{"formula": "Ge2WO5", "sg": "Cc", "xc": "PET-MAD, harmonic, on a structure that the potential relaxed and DFT didn't", "lowest Γ-point optical phonon frequency from a machine-learned potential (negative if imaginary) [cm⁻¹]": 69, "MLIP highest zone-center phonon frequency without the non-analytical correction [cm⁻¹]": 967, "phonon ω_min over cell-doubling q (ML potential, < 0 if imaginary) [cm⁻¹]": 31, "largest imaginary phonon frequency from a machine-learning potential (given as negative, 0 if none) [cm⁻¹]": 0, "upper limit of the phonon spectrum predicted by an ML potential [cm⁻¹]": 971, "mean phonon frequency ⟨ω⟩ (MLIP) [cm⁻¹]": 338}